Calculated properties

DFT-r2SCAN gives Y8AsP4S3 (R-3m) a centre of gravity of the occupied P 3p states with respect to the Fermi energy of -3.28 eV, a number of electrons in occupied 3p states per S atom of 4.7 and a centre of gravity of the occupied S 3p states with respect to the Fermi energy of -5.04 eV.